Computed values

1. ZrTiGeSi3 (C2), (100) surface, 8.7 Å film: GGA-PBE (remark: doubtful: it includes the strain energy of another functional's geometry) surface energy 1.55 J/m2